Calculated properties

r2SCAN run on inverse spinel Zn2SnO4 [#91], Ba replacing Sn finished: μ_Ba in the PAW sphere at defect charge state q = -1 = 0.06 Bohr magnetons